DFT results

We ran optB88-vdW on a neutral Mg-on-Zn antisite in MgScAu4Zn2 (R-3m) (32-atom cell) and found that its near-Fermi-level density of states (DOS, window half-width ≈ 0.4 eV) is 0.358 states/eV per atom. We ran MACE-MPA-0 (machine-learned potential) on ZrCoZn (#189) and found that its E_form is -0.33 eV atom⁻¹. When the (100) Sc2Al3Ge2 surface (#12) (slab thickness = 9.6 Å) is calculated with PBEsol, the specific surface energy is 1.33 J/m2. We ran HISS on a Cr atom occupying a Sn lattice site (CrSn) in 2H-SnS2 (#164) (substituted fraction x = 1/9) (remark: doubtful) and found that its total spin magnetic moment of the cell is 2 Bohr magnetons. We ran HSE06 on a Ga atom occupying a Zn lattice site (GaZn) (8-fold site) in Ca2Ag4Zn3Al (#21) (substituted fraction x = 1/9) (remark: doubtful) and found that its near-Fermi-level density of states (DOS, window half-width ≈ 0.4 eV) is 0.330 states/eV per atom. We ran PBEsol on the (110) Mg4Sc3Ag surface (#123) (slab thickness = 4.9 Å) and found that its work function is 3.71 eV. We ran r²SCAN on Al7P4SbAs2 (P1) (remark: doubtful) and found that its average electron effective mass is 0.32 m0. When MgCd2HgSe4 (#121) is calculated with PBEsol, the c13 is 44.88 GPa, the c33 is 62.54 GPa, the c44 is 21.86 GPa and the Voigt-Reuss-Hill Poisson ratio ν_VRH is 0.365. When the neutral C interstitial (C_i) in Cu6ZnAl (#187) (relative to the pure elements, supercell of 24 atoms) is calculated with BEEF-vdW (remark: doubtful: it includes the strain energy of another functional's geometry), the defect formation energy is 3.28 eV. When the (110) NiBiO4 surface (#109) (slab thickness = 4.7 Å) is calculated with PBEsol, the ionization potential is 6.53 eV. When Y2SnC (R-3m) is calculated with r²SCAN, the lattice parameter along the a axis is 3.635 Å, the unit cell dimension c is 23.57 Å, the volumetric mass density is 5.697 g/cc, the mean NN distance is 2.701 Å and the shortest interatomic contact is 2.491 Å. When the (100) surface of InAl4P5 (I-4) (17.5 Å film) is calculated with PBEsol, the ionization potential is 5.10 eV.